Simulation summary

Q: What does DD-PBE0 give for the N_O defect in a-In-Zn-O (In/Zn = 2/1) (O site originally coordinated by Zn (1.90 Å) and two In (2.05 and 2.08 Å)) (remark: a learned potential made the glass; not checked against measurements, and a related check on crystals missed; one site in one model; includes a lasting rearrangement of the glass)?
A: The transition level (1+/1-) below Ec is 0.66 eV and the transition level (1+/1-) above Ev is 1.93 eV.

Q: What does ωB97X-D3(BJ) give for the reactant complex of the gas-phase reaction MoOCl4 + Si(NH2)(OSiH3)3 → Mo(NHSi(OSiH3)3)(OH)Cl4 (singlet; second reactant: a molecular model of an amino group on oxide; surface modeled: silicon oxynitride)?
A: The molar entropy at 298 K and 1 bar referenced to the isolated reactants is -206.5 J/(mol K) and the net Hirshfeld charge on the first reactant moiety is -0.13 e.

Task: estimate the PBE0-D3(BJ)//ωB97X-D3(BJ) result for the gas-phase dissociation SbMe2(SMe) → SbMe(SMe) + CH3 (remark: not checked against measurements).
Answer: BDE at 0 K 2.35 eV

Task: estimate the ωB97X-D3(BJ) result for the transition state of the gas-phase protolysis Mo(CH2CHCH2)Cp(CO)2 + HCOOH → Mo(CH2CHCH2)(HCOO)(CO)2 + CpH (on the S = 0 spin surface).
Answer: d(Mo–C) of the breaking bond 2.50 angstrom, Mayer bond order of the breaking Mo–C bond 0.65, d(H–O) of the breaking bond 1.19 angstrom, Mayer bond order of the breaking H–O bond 0.46, incipient Mo–O bond distance 2.30 angstrom and Mayer bond order of the forming Mo-O bond 0.62

Q: What does r2SCAN+rVV10 give for ZrO2:Al (6.25 cat%) in the monoclinic P21/c phase with compensating V_O on 1.56% of sites (+2% biaxial strain relative to the polar phase's (001) plane, lowest-energy orientation for this phase, one Zr30Al2O63 SQS cell)?
A: The average effective coordination number of Al is 5.1, the average bond distance of Al to its bonded neighbors is 1.917 angstrom, the average effective coordination number of Zr is 6.5, the average bond distance of Zr to its bonded neighbors is 2.132 angstrom, the average effective coordination number of O is 3.3 and the average bond distance of O to its bonded neighbors is 2.118 angstrom.

Q: What does r2SCAN ΔSCF give for a pair made of substitutional indium and a lattice vacancy in diamond cubic silicon [Fd-3m] (charge +1, atom: In with 6 Si at 2.88 Å, part of the defect) (remark: such values missed their lab check, which had only other elements; one k-point can split like atoms by about 0.3 eV; less sure, as charge may have moved towards the hole)?
A: The In 3d core-level binding energy shift relative to substitutional In on the Si site in charge state -1 is 1.37 eV and the In 3d XPS shift due to final-state effects (referenced to indium substituting for silicon in the -1 charge state) is -0.07 eV.

Q: What does HSE06 on r2SCAN geometries give for a Zn atom (bonded to 3 O; to 4 O without the defect; 2.42 Å from the defect) at an O vacancy (charge +2; the missing O was bonded to 1 Ga and 3 Zn; nearest metals Zn at 2.3 Å, Zn at 2.4 Å, Ga at 2.7 Å, Zn at 2.7 Å and Zn at 3.2 Å) in amorphous gallium-zinc oxide (1:5 Ga:Zn) (remark: such values missed their lab check; a learned potential made the glass)?
A: The ⁶⁷Zn NMR quadrupolar coupling parameter C_Q is 57.6 MHz.

Q: What does PBEsol + Boltzmann transport with a constant relaxation time give for hafnium copper germanide (HfCuGe2) [P4/nmm] (cell and coordinates from the r²SCAN meta-GGA) (remark: the same calculation in r2SCAN missed its lab check on Hall coefficients for a constant mean free path)?
A: The ordinary low-field Hall coefficient RH for B ∥ a at 295 K (negative for electrons) is 4.24 ×10⁻¹⁰ m³/C, the low-field ordinary Hall coeff. (295 K, B ∥ c, n-type negative) is 0.024 ×10⁻¹⁰ m³/C and the ordinary ⟨RH⟩ (295 K, B → 0, orientation average) is 2.83 ×10⁻¹⁰ m³/C.

Q: What does detailed balance with unit sticking on rev-vdW-DF2 give for Al(N(CH3)2)3 on the Al termination of Al3Ta(110) (remark: this method missed its lab check on binding energies)?
A: The log10 of the desorption rate constant in s⁻¹ at 200 °C is -10.9, the log10 of the desorption rate constant in s⁻¹ at 300 °C is -5.6 and the log10 of the desorption rate constant in s⁻¹ at 400 °C is -1.8.

Task: estimate the scalar-relativistic MP2 result for a neutral N atom interacting with a neutral Kr atom in vacuum (lowest electronic state found, relative to the separated-atom limit) (remark: not checked against measurements).
Answer: two-body interaction energy at 2.8 Å separation 0.130 eV, two-body interaction energy at 3 Å separation 0.050 eV and two-body interaction energy at 3.25 Å separation 0.008 eV

Q: What does PBE0-D3(BJ)//ωB97X-D3(BJ) give for the gas-phase dissociative ionization e⁻ + MgH(OiPr) → Mg(OiPr)⁺ (rearranged) + H + 2 e⁻ (remark: not checked against measurements)?
A: The thermodynamic energy threshold E_thr at 0 K is 9.94 eV.

Task: estimate the ωB97X-D3(BJ) result for gaseous W(OMe)4⁺ (doublet, cation of: tetramethoxotungsten).
Answer: central atom–ligand distance d(W–O) 1.823 angstrom, smallest O–W–O valence angle 98 deg and maximum O-W-O angle 134 deg

Q: What does rev-vdW-DF2 give for the reaction Cu(hfac)(vtms)* → Cu(CF3C(O)CC(CF3)O)(vtms)* + H* on Al-terminated θ-CuAl2(001) precovered with 15.9 Al per nm² (1.83 nm² cell, hfac: hexafluoroacetylacetonate, vtms: vinyltrimethylsilane, SiC5H12) (remark: this method missed its lab check on clean surfaces' barriers; the surface itself rearranges; a bond is so stretched that an adsorbate may be little more than its pieces; an adsorbed state may be short-lived; it may split as it lands; the barrier may be far too high, as the path may not begin at the reactant's lowest pose)?
A: The forward activation barrier from the adsorbed reactant is 2.58 eV.

Task: estimate the RPBE//rev-vdW-DF2 result for SiF(CH3)3* on Ir(111) (remark: the same calculation in rev-vdW-DF2 missed its lab check).
Answer: E_ads (negative if bound) 0.32 eV and E_f (vs. CH4(g), SiH4(g), HF(g), H2(g)) 0.06 eV

Task: estimate the rev-vdW-DF2 result for a bilayer of MoSSe (Se-Mo-S from the bottom) on MoSe2 in AbA AcA stacking (stacking listed bottom to top, anions in uppercase, layers strained to a common in-plane lattice constant) (remark: not checked against measurements).
Answer: electrostatic potential step Δφ across the slab (vacuum above minus below) -735.1 mV

Task: estimate the TASK result for Ga on Al's site near the interface of amorphous Al2O3 on amorphous InGaZn4O7 (0.9 Å into the amorphous Al2O3 from interface 1, at a site bonded to 4 O) (remark: one site in one model; shallow levels aren't counted).
Answer: charge state stable throughout the band gap of amorphous InGaZn4O7 0.00 e

Task: estimate the RPBE + transition-state theory with a kT/h prefactor result for a Si dangling bond back-bonded to three Si atoms near the SiO2/Si(001) interface (0.7 Å into the Si from interface 2, total charge 0, reaction: Si• + H2 → Si-H + H) (remark: one path at one site in one model; the released atom ends up bonded, not free; an end point may not be fully relaxed; more than one step, with one saddle converged; the same calculation in HSE06 missed its lab check).
Answer: log10(kf/s⁻¹) with zero-point energy correction at 125 °C -2.5, log10(kf/s⁻¹) with zero-point energy correction at 400 °C 4.0, zero-point-corrected log10 of the reverse reaction rate in s⁻¹ at 125 °C 1.5 and zero-point-corrected log10 of the reverse reaction rate in s⁻¹ at 400 °C 6.4

Q: What does r2SCAN+rVV10 with PBEsol's Born charges and ε∞ give for oxygen-deficient Al-doped rutile TiO2 (2 Ti-site Al and 1 O vacancy in 16 f.u.) (lowest arrangement found, (110) film strained 50% of the way to the lattice of RuO2, space group Cm, the ideal rutile cell's axes a ≤ b, single domain at 0 K and fixed strain) (remark: this method missed its lab check; the rutile cell can't hold a distortion that may lower it; for one orientation of the dopants; the cell is polar, so this may be a frozen ferroelectric's response; undoped rutile TiO2 comes out much too soft)?
A: The Tr(ε_static)/3 is 93.9, the static out-of-plane permittivity is 94.8, the static dielectric constant along a is 79.9, the εb(0) is 79.9 and the static dielectric tensor component εcc is 122.

Task: estimate the ωB97X-D3(BJ) result for the TS for the gas-phase reaction of WCl5 with Si(NH2)(OSiH3)3 to give W(NH2)Cl4 and SiCl(OSiH3)3 (doublet path; second reactant: a molecular model of an amino group on oxide; surface modeled: silicon oxynitride).
Answer: d(W–Cl) of the breaking bond 2.62 angstrom, Mayer bond order of the breaking W–Cl bond 0.38, d(Si–N) of the breaking bond 2.33 angstrom, Mayer bond order of the breaking Si–N bond 0.42, incipient W–N bond distance 2.00 angstrom and Mayer bond order of the forming W-N bond 0.96

Q: What does DD-PBE0 on HSE06 geometries give for N on C's site next to interstitial H in 4H-SiC [P63mc] (4H polytype, charge +1, spin 1/2, on the quasi-cubic site of C, about Cs symmetry, nucleus: Si with 4 C at 1.88 to 1.90 Å, 3.94 Å from the atom with the most spin, mean of 2 alike) (remark: this charge is never the stable one; the isotropic part lacks core polarization)?
A: The isotropic hyperfine interaction with the ²⁹Si nucleus is -27.8 MHz and the ²⁹Si anisotropic hyperfine parameter b (with A∥ = a + 2b) is -4.27 MHz.

Q: What does B2GP-PLYP-D3(BJ)//ωB97X-D3(BJ) give for gaseous Mo(NtBu)2Br⁻ (singlet, anion of: bromobis(tert-butylimido)molybdenum)?
A: The E(triplet) − E(singlet) is 0.36 eV.

Q: What does scalar-relativistic Hartree-Fock give for a neutral Ru atom interacting with a neutral Re atom in vacuum (lowest-energy state found, zero impact parameter, as a function of c.m. collision energy) (remark: not checked against measurements)?
A: The distance of closest approach at 300 eV is 0.949 angstrom, the distance of closest approach at 1000 eV is 0.722 angstrom and the distance of closest approach at 3000 eV is 0.531 angstrom.

Task: estimate the harmonic transition-state theory on r2SCAN+rVV10//rev-vdW-DF2 result for the reaction MoH2Cp2* → MoHCp2* + H* on Mo(110) precovered with 4.6 NH per nm² (lateral cell area: 1.75 nm²) (remark: the same calculation in rev-vdW-DF2 missed its lab check on clean surfaces' barriers; may be too fast, as any rise to the separated fragments isn't counted).
Answer: log10 of the forward rate constant in s⁻¹ at 200 °C 11.5, log10 of the forward rate constant in s⁻¹ at 300 °C 11.9, log10 of the forward rate constant in s⁻¹ at 400 °C 12.1 and log10 γ (reaction probability per gas-phase collision with the surface, no blocking by the layer, 300 °C) 0.0

Q: What does transition-state theory on optB88-vdW//r2SCAN+rVV10 (no better than guessing on published processes) give for the initial uptake of Mo(CO)6 after the inhibitor HCOOH (100 Pa; a layer with a one-molecule gap in each cell wherever it stays) on pair of bare Mo(110) and, as its reference, amorphous SiO2 with 4.1 OH/nm² (10 Pa precursor partial pressure) (remark: r2SCAN+rVV10 missed its lab check on sticking probabilities; first steps on ideal surfaces, not a film's selectivity; one patch of a glass that a learned potential made; the slab has a lower form; this approach missed its lab check on selectivity; uptake on SiO2 is rough)?
A: The decadic logarithm of the uptake rate ratio r(Mo(110))/r(SiO2) at 150 °C is -5.7 and the decadic logarithm of the uptake rate ratio r(Mo(110))/r(SiO2) at 250 °C is -5.1.

Task: estimate the B2GP-PLYP-D3(BJ)//ωB97X-D3(BJ) result for the gas-phase dissociation GeCp(OH) → Ge(OH) + Cp (remark: not checked against measurements).
Answer: BDE at 0 K 2.92 eV

Task: estimate the r2SCAN+rVV10 result for a surface O atom (bonded to 5 Mg, and to O of the adsorbate; 0.1 Å below the adsorbate-free surface's top heavy atom) beside adsorbed atomic O on clean (100) surface of MgO (areal coverage of 0.71 per square nanometer).
Answer: smallest bond length d(O–Mg) 2.05 angstrom, length of the longest oxygen–magnesium bond 2.32 angstrom and oxygen–oxygen bond length to the adsorbed species 1.51 angstrom

Q: What does HSE06 ΔSCF on r2SCAN+rVV10 geometries give for an O atom (bonded to C and Ti; one of 3 alike) of intact adsorbed Ti(OMe)4 on amorphous SiO2 with 4.1 OH groups/nm² (areal coverage of 0.69 per square nanometer) (remark: not checked against measurements; one small patch, and a learned potential made the glass; the surface is metastable, as it has a lower form)?
A: The core-level O 1s binding-energy shift (relative to O bonded to C and Ti in gaseous Ti(OMe)4) is 0.26 eV.

Q: What does HSE06 on r2SCAN geometries give for an O atom (bonded to 3 In and 1 Zn at 2.03 to 2.31 Å) in amorphous In-Ga-Zn-O (In:Ga:Zn = 4:2:3) (quenched structure 2, no defects) (remark: such values missed their lab check; a learned potential made the glass)?
A: The oxygen-17 quadrupolar coupling C_Q is -2.55 MHz.

Task: estimate the r2SCAN-D4//ωB97X-D3(BJ) result for the dissociative attachment process e + TaH2Cl3 → Cl⁻ + TaH2Cl2 in the gas phase (remark: not checked against measurements).
Answer: thermodynamic energy threshold E_thr at 0 K 0.76 eV

Q: What does PBE0-D3(BJ)/SMD//B3LYP-D4 with no outer waters give for the aqueous speciation reaction [WOF(OH)2(H2O)2] + HF = [WOF2(OH)(H2O)2] + H2O (remark: not checked against measurements, and ωB97M-V/SMD's mean absolute error on binding constants is 8.1 log units)?
A: The base-10 logarithm of the equilibrium constant at 25 °C is 5.1.

Task: estimate the optB88-vdW//rev-vdW-DF2 result for the reaction SiHF2* → SiF2* + H* on Si-terminated tetragonal WSi2(112) (remark: not checked against measurements).
Answer: reaction energy with each species adsorbed separately -0.20 eV

Q: What does DFT-r2SCAN give for the 13 O atoms (those within 4 Å of the defect) at an O vacancy holding one H (charge -1; as H on metal; the missing O was bonded to 2 Ga and 1 Zn; nearest metals Ga at 1.8 Å, Zn at 1.9 Å, Ga at 2.7 Å, Ga at 3.1 Å and Ga at 3.4 Å) in amorphous In-Ga-Zn-O (In:Ga:Zn = 1:1:4) (remark: not checked against measurements; a learned potential made the glass; it may ionize in a larger cell; metals trap two of the electrons, and in HSE06 such forms are almost never as stable as charge +1; without the cell's charged background, about 0.2 eV higher per unit of positive charge)?
A: The mean initial-state ΔEB(O 1s) relative to the same atoms with no defect is -0.09 eV.